Simulation summary

Calculations on Sc6CoTe2 (P-62m) with r2SCAN+rVV10 (remark: the magnetic order is undecided) yield a magnetization M of 0.18 Bohr magnetons per atom. With r2SCANh, we obtain for Cu16Zn8GeSi8Te15S16 (P1) a magnetization M of 0.00 Bohr magnetons per atom. With PBEsol, we obtain for Ti23Te10 (C2/m) a magnetization M of 0.00 Bohr magnetons per atom. With r2SCAN, we obtain for Ta4WGeB2 (I4/mcm) a magnetization M of 0.00 Bohr magnetons per atom. With r2SCAN, we obtain for Ba2Lu2Se5 (Cmc2_1) a magnetization M of 0.00 Bohr magnetons per atom. With r2SCAN+rVV10, we obtain for KAgIn2S4 (I-42m) a magnetization M of 0.00 Bohr magnetons per atom. With r2SCAN, we obtain for Ti4Pt13Au3 (P-3m1) a magnetization M of 0.00 Bohr magnetons per atom. Calculations on LiLuF4 (I4_1/a) with r2SCAN yield a magnetization M of 0.00 Bohr magnetons per atom. Calculations on Ta2MnCo3 (P6_3/mmc) with r2SCAN yield a magnetization M of 0.00 Bohr magnetons per atom. With r2SCAN+rVV10, we obtain for LaBi3S6 (P2_1/m) a magnetization M of 0.00 Bohr magnetons per atom. Calculations on V2NiPt5 (P4/mmm) with r2SCAN yield a magnetization M of 0.29 Bohr magnetons per atom. Calculations on Sr2Bi2HfTa2O12 (Pc) with r2SCAN+rVV10 yield a magnetization M of 0.00 Bohr magnetons per atom.